Simulation summary

r²SCAN run on rhombohedral Pt3Na2P (R-3m) finished: V/N = 16.3 Å³/atom